DFT results

Calculations on Ge_Hf in HfZrO4 in Pc (net spin 1 μB at charge -1 and 0 μB at charge -2) with HISS (remark: one charge is never the lowest (negative U); such values missed their lab check) yield a spectral width of the emission at T = 0 K (e⁻ capture, initial q = -1) of 0.61 eV. Calculations on R3m InGaZnO4 with 11.1% of the Zn atoms replaced by Ge (1.4×10²¹ cm⁻³) (crystal with Ga and Zn in separate layers, periodic array of neutral dopants, at the undoped r2SCAN lattice, site symmetry m, no spin-orbit coupling) with TASK on r2SCAN geometries (remark: not checked against measurements) yield an impurity scattering potential for electrons (rms matrix element times cell volume) at q = 0.73 Å⁻¹ and 1.51 eV from the conduction band edge of 79 eV Å³.